DFT results

Crystal & Space group & Method & Density [g/cm3] & E$_{compound}$ − E$_{competing}$ phases [meV per atom] & Crystal binding energy relative to isolated atoms [eV per atom] & Total density of states (TDOS) at E$_{F}$ [per eV per atom] \\
\hline
RbZn2Sb2 & Pnma & r2SCAN meta-GGA & 5.41 & 34 & 2.07 & 0.37 \\